First-principles data

HSE06 gives C$_{13}$H$_{20}$Br$_2$N$_4$Ni (No. 2) a calculated band gap of 3.53 eV.
r2SCAN predicts that CuPd$_5$Mn$_4$ (No. 47) has a calculated band gap of 0.00 eV.